Computed values

DFT-LDA run on CaTa₇O₉ (space group P4/mmm) finished: DOS near E_F (about ±0.4 eV) = 0.235 states/eV per atom
HSE run on La₄AgS₇ (space group C2/m), (010) in-plane biaxial strain of +1.2% (remark: doubtful: a missing or small moment may come from starting with too little spin, or none) finished: DOS near E_F (about ±0.4 eV) = 0.036 states/eV per atom
HSE run on CrPt₂Cd (space group P4/mmm), +1.2% axial strain in the [110] direction (remark: doubtful: the run may have ended in a false, metastable or unconverged electronic or spin state) finished: DOS near E_F (about ±0.4 eV) = 0.508 states/eV per atom, maximum local spin moment = 3.324 μ_B
r2SCAN+rVV10 run on NbWS₅ (space group P2₁/m), constrained to the NbWSe₅ lattice finished: DOS near E_F (about ±0.4 eV) = 0.160 states/eV per atom
GGA-PBEsol run on ScZr₃Cu₄ (space group I4/mmm), I4/mmm site ordering, fraction of unlike pairs = 42% finished: DOS near E_F (about ±0.4 eV) = 1.098 states/eV per atom, ΔE relative to the P4/mmm configuration = 6.301 meV per atom
r²SCAN run on CrPt₁₂Zn₃ (space group P4/mmm), (001) in-plane biaxial strain of -0.5% finished: DOS near E_F (about ±0.4 eV) = 0.791 states/eV per atom, spin polarization around the Fermi energy = 13.22 %, maximum local spin moment = 3.010 μ_B, strain energy = 0.640 meV per atom, ⟨σ_∥⟩ (tension positive) = -1.462 GPa
r²SCAN run on HfTaTi₂O₈ (space group C2/m), (001) in-plane biaxial strain of +1.5% finished: DOS near E_F (about ±0.4 eV) = 0.233 states/eV per atom, spin polarization around the Fermi energy = 84.42 %, maximum local spin moment = 0.434 μ_B, strain energy = 5.125 meV per atom, ⟨σ_∥⟩ (tension positive) = 4.957 GPa
r²SCAN run on Hf₅Ti₃Ta₆ (space group Pm), constrained to the Hf₅Ti₃Mo₆ lattice finished: DOS near E_F (about ±0.4 eV) = 1.144 states/eV per atom